Simulation summary

1. BiZn2ScO6 (#146): r2SCAN+D3(BJ)-ATM static k value 20